Calculated properties

Calculations on the reaction 6 RuSi(s) + Si3H8(g) → 3 Ru2Si3(s) + 4 H2(g) with r2SCAN+rVV10//rev-vdW-DF2 (remark: not checked against measurements) yield an electronic energy change of the reaction, ΔE of -2.20 eV, a Gibbs free energy change at 200 °C for gaseous reactants and products each at 1 bar of -3.56 eV, a Gibbs free energy change at 300 °C for gaseous reactants and products each at 1 bar of -3.81 eV and a Gibbs free energy change at 400 °C for gaseous reactants and products each at 1 bar of -4.07 eV.

Calculations on a 4-atom Ru cluster on the bare ZrN(100) surface (unreacted on the surface) with r2SCAN+rVV10 (remark: this method missed its lab check) yield an energy of the heaped or upright form less the flat-lying form of 0.08 eV.

Calculations on KAu3Sn3 (space group Pmmn) (r2SCAN-relaxed structure, a < b < c) with HSE06 + Boltzmann transport with a constant relaxation time (remark: the same calculation in r2SCAN missed its lab check on Hall coefficients for a constant mean free path) yield a weak-field ordinary Hall coefficient at 295 K with the magnetic field along the a axis of 3.28 ×10⁻¹⁰ m³/C, an ordinary Hall coefficient for B ∥ b and ωcτ ≪ 1 at 295 K (RH < 0 for electrons) of -2.07 ×10⁻¹⁰ m³/C, a normal Hall coefficient at 295 K in a weak magnetic field parallel to c (negative for n-type conduction) of -2.85 ×10⁻¹⁰ m³/C and an ordinary Hall effect (OHE) coefficient averaged over orientations at 295 K (weak field, negative for electrons) of -0.547 ×10⁻¹⁰ m³/C.

Calculations on a perovskite cell of 8 SrTiO3 units with 7 of its titanium atoms replaced by hafnium (stress-free crystal modeled by one SQS with P-1 symmetry, pseudocubic lattice constants a ≤ b ≤ c) with r2SCAN+rVV10 (remark: this method missed its lab check; omits the quantum motion that keeps real SrTiO3 non-polar) yield an ω_soft (E ∥ a) of 175 cm-1, a soft-mode frequency (E ∥ b) of 195 cm-1, a c-axis soft-mode frequency of 189 cm-1, a proportion of the ionic dielectric response along a arising from the soft phonon of 0.11, a fraction of the b-axis ionic permittivity due to the soft mode of 0.11 and a fractional soft-mode contribution to ε_ion along c of 0.22.

With HSE06 ΔSCF on r2SCAN geometries, we obtain for W on Zr's site in monoclinic ZrO2 (space group P21/c) (charge +2, atom: Zr with 7 O at 2.04 to 2.22 Å, 4.0 Å from the defect) (remark: such values missed their lab check, which had only other elements) a Zr 3d core-level shift relative to the perfect crystal of 0.51 eV.

Calculations on the reaction [C4H7O2]* + Hf(NMe2)4 → NMe2* + [C4H7O2]Hf(NMe2)3 (Hf(NMe2)4 = tetrakis(dimethylamido)hafnium) at a full inhibitor layer of butanoic acid (bound by nPrCOOH + NH2* → C4H7O2* + NH3; 4.3 per nm²), less one molecule per cell, on non-crystalline Si3N4 with 4.3 surface NH2 and 4.3 surface NH per square nanometer (1.16 nm² of surface per supercell) with rev-vdW-DF2//r2SCAN+rVV10 (remark: not checked against measurements; a higher saddle may lie on the way; its edge-sharing tetrahedra may be unusually reactive; one patch of a glass that a learned potential made; the slab has a lower form) yield a transition-state energy relative to the separated reactants of 2.40 eV and an energy barrier with respect to the adsorbed state of 3.07 eV.

Calculations on the gas-phase dissociative ionization e⁻ + ZnCp2 → ZnCp + Cp⁺ + 2 e⁻ with PBE0-D3(BJ)//ωB97X-D3(BJ) (remark: not checked against measurements) yield a 0 K thermochemical limit for the reaction of 10.69 eV.

Calculations on wurtzite-type Al0.83Sc0.17N with gallium substituted on 33.3% of the cation sites (σ = 0, single SQS configuration, Al24Ga16Sc8N48) with PBEsol yield a c-axis longitudinal acoustic velocity with piezoelectric stiffening of 8.51 km/s.

With DD-PBE0 on HSE06 geometries, we obtain for a substitutional Fe impurity at the Si site (Fe_Si) in 4H-SiC (space group P63mc) (polytype 4H, defect charge +2, total spin 1, occupying the hexagonal silicon lattice site, point group close to C3v) (remark: may be spin-contaminated) a summed spin population Σρ(C) of -0.60 electrons, a summed spin population Σρ(Fe) of 2.45 electrons and a summed spin population Σρ(Si) of 0.15 electrons.

With transition-state theory on r2SCAN+rVV10, we obtain for the reaction [S]* + Hf(OtBu)4 → OtBu* + [S]Hf(OtBu)3* (Hf(OtBu)4 = tetrakis(tert-butoxo)hafnium) at a full inhibitor layer of butanethiol (bound by BuSH → C4H9* + S* + ½ H2; 2.7 per nm²) on clean W(110) (lateral cell area 1.48 nm², under 10 Pa of gas) (remark: not checked against measurements; with estimated vibrations) a log10 of the frequency factor for reaction of the adsorbed molecule in s⁻¹ at 250 °C of 9.7 and a log10 of the rate constant from the adsorbed state in s⁻¹ at 250 °C of -15.4.

Calculations on an O atom (bonded to 2 In and 2 Zn; 3.12 Å from the defect) at an O vacancy (charge 0; the missing O was bonded to 1 In and 2 Ga; nearest metals Ga at 1.6 Å, Ga at 1.8 Å, In at 2.3 Å, Zn at 2.9 Å and Zn at 3.0 Å) in am-InGaZnO4 with r2SCAN (remark: such values missed their lab check; a learned potential made the glass) yield a C_Q(¹⁷O) of 1.98 MHz and an electric field gradient asymmetry parameter of 0.30.

Calculations on the gas-phase ligand exchange Ti(CH3)2Cp2 + AlH3 → TiH(CH3)Cp2 + AlH2(CH3) with ωB97X-D3(BJ) yield a length of the new titanium–hydrogen bond in the first reaction product of 1.68 angstrom, a BO_Mayer(Ti–H) of the new bond in product 1 of 0.90, a Hirshfeld charge q(Ti) in the first product of 0.29 e, a length of the newly formed Al–C bond in the second product of 1.95 angstrom, a Mayer bond order (MBO) of the newly formed Al–C bond in the second product of 1.07 and a q(Al) (Hirshfeld, second product) of 0.52 e.